Computed values

HfIrCuAl (F-43m) / DFT (PBEsol) / elastic tensor component C44 61.84 GPa / Drude ħω_p (rms average over x, y and z) 4.487 eV / bulk resistivity × MFP, directional mean 11.25 10⁻¹⁶ Ω m² / Poisson's ratio from the Hill-averaged bulk and shear moduli 0.398 / longitudinal acoustic velocity (polycrystalline average) 4.369 km s⁻¹ / transverse acoustic velocity v_T in polycrystalline form 1.796 km s⁻¹